Calculated properties

Calculations on Ge2Ir2PdPtSi2 [Pm, #6] with SCAN yield a density of states within about 0.4 eV of the Fermi level of 0.161 states/eV per atom.
Calculations on the (001) face of CsO4Se [I41/amd, #141] (7.3 Å thin film) with PBEsol yield a surface energy of 0.1 J/m2.
With WC, we obtain for the neutral point defect P_i in ordered AlP0.75As0.25 [Pm, #6] (32-atom simulation cell, with respect to the elemental phases) (remark: doubtful: it includes the strain energy of another functional's geometry) a defect formation energy of 3.2 eV.
Calculations on the neutral point defect Vac_S (site 4 of 4) in Mo3ReS8 [Imm2, #44] (calculated in a cell of 24 atoms) with r2SCAN+D3(BJ) yield a density of states within about 0.4 eV of the Fermi level of 0.171 states/eV per atom.
Calculations on ordered In0.5Al0.5N [P3m1, #156] with B3LYP yield a calculated band gap of 2.6 eV. As measured, In0.5Al0.5N (alloy, wurtzite, P63mc) has an optical gap of 2.56 eV (film, sputtered on sapphire, degenerate n-type 10^20-10^21 cm-3, Burstein-Moss shifted).
Calculations on the (110) face of hafnon (HfO4Si) (4.6 Å thin film) with PBE yield a calculated band gap of 4.0 eV. In experiments on bulk HfO4Si (amorphous), the band gap is 6.0 eV.
With HSE06, we obtain for the point defect I_Te in antifluorite K2Te (substituted fraction x = 1/8) a calculated widest gap near the Fermi level of 2.336 eV, a calculated gap between filled and empty levels of 0.000 eV and a largest spin moment on one atom of 0.007 μB.
With PBEsol, we obtain for the neutral point defect Vac_Ge in ordered Sn0.5Ge0.5O2 [Cmmm, #65] (24-atom simulation cell, with respect to the elemental phases) a defect formation energy of 11.8 eV.
Calculations on O substituting for N in δ-WN [P-6m2] (under +0.8% of biaxial strain in the (0001) plane, 5.56% O) with PBEsol yield a density of states within about 0.4 eV of the Fermi level of 0.447 states/eV per atom.
With HSE06+D3(BJ), we obtain for the point defect Pb_In in AlIn2P2Sb [I-4m2, #119] (substituted fraction x = 1/10) (remark: doubtful) a calculated widest gap near the Fermi level of 0.341 eV and a net spin moment of the cell of 1 μB.
With optB86b-vdW, we obtain for the (001) face of orthorhombic CuO2Sr (4.0 Å thin film) an ionization energy of 4.4 eV.
Calculations on Cs substituting for Ba in BaPtSi3 [I4mm] (1 in 5) with r2SCAN yield a density of states within about 0.4 eV of the Fermi level of 0.321 states/eV per atom.